Calculated properties

| Formula | Space group | Case | Method | Remark | Result |
|---|---|---|---|---|---|
| (0001) GaN capped with Al₂SiO₅ | - | added Si atom (bonded to 3 N at 1.78 to 1.79 Å; 1.0 Å into the GaN from the interface at the Ga face (0001) of GaN) at a Ga dangling bond (backed by three N) with Si in place of the Ga (charge +1; spin moment 1 μB; 1.0 Å into the GaN from the interface at the Ga face (0001) of GaN) in a stack | HSE06 | one small model of the interface | q_IAO(Si) in the ground state 1.11 e |
| Al3Ti | I4/mmm | antisite disorder, D022 structure, long-range order parameter 0.89, where 1 is ordered and 0 random, begun with parallel moments, atoms at rest, averaged over directions, two spin channels in parallel | PBEsol + Kubo-Greenwood | not checked against measurements; spin mixing could raise it; relaxed without spin | residual electrical resistivity 104 uOhm cm |
| (CH₃)₂NNH₂(ad) on a Mo(110) slab preloaded with 2.3 C5H4Et groups per nm² | - | 1.75 nm² cell | r2SCAN+rVV10//rev-vdW-DF2 | the same calculation in rev-vdW-DF2 missed its lab check on clean surfaces; the clean surface's cell may differ in width | ΔE_ads relative to the clean surface (positive = weaker adsorption) 0.96 eV |
| aluminium | Fm3̄m, No. 225 | random distribution of Co on the Al sublattice, 2.9 per 100 lattice sites, begun with parallel moments | PBEsol | - | approximate percentage of the projected density of states at E_F on Al atoms 73 %; approximate percentage of the projected density of states at E_F on Co atoms 27 % |
| gaseous Ru(CO)3(PF3) | - | name: tricarbonyl(trifluorophosphine)ruthenium | binary-encounter-Bethe (BEB) theory on G0W0 levels//ωB97X-D3(BJ) | not checked against measurements | Maxwellian-averaged ionization rate coefficient at an electron temperature of 2 eV 6.5e-16 m³/s; Maxwellian-averaged ionization rate coefficient at an electron temperature of 3 eV 4.2e-15 m³/s; Maxwellian-averaged ionization rate coefficient at an electron temperature of 5 eV 2.4e-14 m³/s; Maxwellian-averaged ionization rate coefficient at an electron temperature of 10 eV 1.3e-13 m³/s |
| bare Co(0001) | - | F atom (bonded to 3 Co of the surface) of adsorbed atomic F, coverage 1.19 per nm² | r2SCAN on r2SCAN+rVV10 geometries | - | Bader charge on F in the ground state -0.70 e; final-state Bader charge of F, including the core-hole charge -0.06 e; Bader electrons gained by the adsorbate upon core-hole creation (overestimates the charge transfer) 0.36 |
| t-phase Hf₀.₅Zr₀.₅O₂ (space group P42/nmc) with 6.25 cation% Mg and 6.25 cation% W | - | stress-free, one quasi-random Hf14Zr14Mg2W2O64 cell | HSE06 on r2SCAN+rVV10 geometries | not checked against measurements; the tetragonal cell is distorted, and is tetragonal only on average | highest occupied state relative to that of the ferroelectric Pca2_1 phase (anion alignment) -0.15 eV; ΔE_C relative to the polar Pca21 phase (aligned at the anions) 0.24 eV |
| monoclinic HfO2 | P21/c | S on O's site next to interstitial H, in its lowest form at each charge | DD-r2SCAN | not checked against measurements | transition level ε(1+/3+) measured from the VBM 2.21 eV; pressure derivative of the (+3/+1) level position above the valence-band maximum -15 meV/GPa; pressure derivative of the (+3/+1) level depth below the conduction-band minimum 23 meV/GPa |